DFT results

Crystal & Symmetry & System & Functional & Remark & EA [eV] & observed \\
\hline
MoSSe & P-3m1 & sheet, 2 layers & HSE06@PBE & - & 3.3 & - \\
LaAgOS & P4/nmm & (100) surface, 8.2 Å film & r²SCAN & - & 2.5 & - \\
wurtzite ZnS & P63mc & (10-10) surface, 10.0 Å film & DFT-LDA & - & 4.2 & ZnS (zincblende, F-43m): electron affinity 3.9 eV \\
alpha-cristobalite silicon(IV) oxide & - & (001)-oriented surface, 5.3 Å thick film & GGA-PBEsol & - & 4.4 & SiO2 (amorphous): electron affinity 0.9 eV (298 K) \\
4H-ZnSe & P63mc & (10-10) surface, 10.3 Å film & HSE06@PBE & - & 3.8 & ZnSe (F-43m): electron affinity 4.09 eV (300 K) \\
In3GaSe4 & Cm & sheet, 1 layer & PBE+D4 & doubtful & 4.3 & - \\
ordered GeS$_{0.2}$Se$_{0.2}$Te$_{0.6}$(010) surface & Cm & film 6.2 angstroms in thickness & GGA-PBE & - & 4.2 & - \\
1T-HfSe2 & P-3m1 & sheet, 2 layers & optB88-vdW & - & 5.2 & - \\
YScInN$_{3}$ & - & film with its surfaces parallel to the (110) planes, ca. 10 Å thick, outermost yttrium exchanged for lanthanum & LAK & - & 2.2 & - \\
phenacite-type trigermanium tetranitride & - & (0001)-oriented surface, 6.1 Å thick film & DFT-LDA & - & 5.3 & - \\
Mo$_{3}$S$_{4}$SeTe & Cm, monoclinic & freestanding sheet, 2-layer stack & r2SCAN+D3(BJ) & doubtful & 3.9 & - \\
Mg$_{2}$HgZnO$_{4}$ & Amm2, orthorhombic & (010)-oriented surface, 12.0 Å thick film & r²SCAN & - & 4.8 & - \\